With DFT-r2SCAN, we obtain for yttrium on the titanium site in cubic STO (1 out of 8) a calculated maximum bandgap in the neighbourhood of the Fermi energy of 2.266 eV and a calculated HOMO-LUMO gap of 0.000 eV. In experiments on undoped SrTiO3 (Pm-3m), the band gap is 3.2 eV (298 K).

Calculations on rhombohedral Al₅Mn₂ (No. 166) with vdW-DF-cx yield a N(E) within ~0.4 eV of EF of 0.444 states/eV per atom.

Calculations on a neutral magnesium-site vacancy (4-fold site) in rhombohedral Mg₄RbSb₃ (No. 166) (32-atom host supercell, chemical potentials taken from the elemental phases) with N12 yield a formation energy E_f of 1.3 eV.

With DFT (LDA), we obtain for the (001) surface plane of orthorhombic rhodium germanide (No. 62) (12.9 Å thick layer) a N(E) within ~0.2 eV of EF of 0.465 states/eV per atom.

With DFT-PBEsol, we obtain for boron on the carbon site in monoclinic GaCoFe₂C (No. 10) (1 out of 6) a N(E) within ~0.4 eV of EF of 0.933 states/eV per atom, a spin polarization P close to the Fermi level of -36.06 %, a total spin moment per cell of 13.09 μB and a maximum local spin moment of 1.060 μB.

With PET-OMat-S (machine-learned potential), we obtain for silicon on the aluminum site (site 4 of 6) in trigonal Al₆P₃AsSb₂ (No. 156) (1 out of 18) an energy of substitution of 0.8 eV.

With r²SCAN-L, we obtain for Zr substituting for Sc in Sc2PBi (R-3m) (1 in 14) (remark: doubtful: it includes the strain energy of another functional's geometry) an energy of substitution of 0.5 eV.

Calculations on Ru3CoNi2Al6 (I4/mmm) with LAK yield a N(E) within ~0.4 eV of EF of 0.217 states/eV per atom.

With DFT-HSE06, we obtain for a neutral lithium interstitial in tetragonal ordered ScP₀.₅As₀.₅ (No. 123) (periodic cell with 32 atoms) a N(E) within ~0.4 eV of EF of 0.114 states/eV per atom.

Calculations on the (010) surface of Cd3ZnS3Te (Cm) (10.3 Å film) with DFT-PBEsol yield a calculated minimum direct band gap of 1.558 eV.

Calculations on Ni substituting for Cr (next to 8 Cr) in V3Cr5 (Im-3m) (1 in 20) with DFT-PBEsol yield an energy of substitution of 0.6 eV.

With DFT-HSE06, we obtain for the (101̄1) surface plane of trigonal SrBa₂Sb₂ (No. 164) (12.3 Å thick layer) an E_vac − E_CBM of 1.6 eV.